Simulation summary

Mo2Ru3Ni in P-6m2, +4.5% [11-20]/[1-100] shear strain / SevenNet-l3i5 (machine-learned potential) / energy relative to the unstrained cell 3.227 meV/atom / shear stress 1.659 GPa
AuGeTe4 in C2/m, (010)-plane biaxial strain: +2.4% / DFT (PBEsol) (remark: doubtful) / energy relative to the unstrained cell 8.065 meV/atom
niobium in Fddd, (010)-plane biaxial strain: +0.75% / GFN1-xTB (tight binding) (remark: doubtful: it relaxed to a cell whose proportions differ from the given one's by over 8%) / energy relative to the unstrained cell 0.580 meV/atom / mean in-plane stress, positive in tension 0.533 GPa
Ba3B2Ti3O12 in P-62m, +1.6% biaxial strain in the (0001) plane / PET-OMat-S+D3(BJ) (machine-learned potential) / energy relative to the unstrained cell 4.861 meV/atom / mean in-plane stress, positive in tension 3.598 GPa
Ag2Ga2S3Te in C2, (001)-plane biaxial strain: +1.5% / DFT (PBEsol) / energy relative to the unstrained cell 2.335 meV/atom / mean in-plane stress, positive in tension 1.091 GPa
zirconium disulfide in R-3m, (0001)-plane biaxial strain: -1.5% / vdW-DF2 / energy relative to the unstrained cell 5.195 meV/atom / mean in-plane stress, positive in tension -2.246 GPa
2H-YCuO2, (0001)-plane biaxial strain: -0.5% / DFT (r2SCAN) / energy relative to the unstrained cell 0.480 meV/atom / mean in-plane stress, positive in tension -1.012 GPa
Sc3Se2S2 in C2/m, (001)-plane biaxial strain: +3% / MACE-MPA-0 (machine-learned potential) / energy relative to the unstrained cell 15.25 meV/atom / mean in-plane stress, positive in tension 3.560 GPa